Calculated properties

Compound  Space group  System  Method  Remark  Result
TiS2  P-3m1  +1.5% biaxial strain in the (0001) plane, other dimensions held  PBE+D3(BJ)  -  avg. NN distance r<sub>NN</sub> 2.420 Å; minimum distance from S to its nearest neighbors 2.420 Å; longest center-to-vertex distance in the S coordination polyhedron 2.420 Å
monoclinic RuCoNi<sub>2</sub>Si<sub>8</sub>  P2/m, monoclinic  -  revPBE  doubtful: it includes the strain energy of another functional's geometry  formation energy -0.34 eV/atom
orthorhombic VNbO<sub>4</sub>  Cmmm, orthorhombic  ε<sub>biax</sub> = -2% in the (100) plane  GGA-PBE  -  atomic volume 10.8 Å3/atom
HfTi2TaSi4  Pmmm  at 16 GPa  MACE-MPA-0 (machine-learned potential)  -  atomic volume 14.1 Å3/atom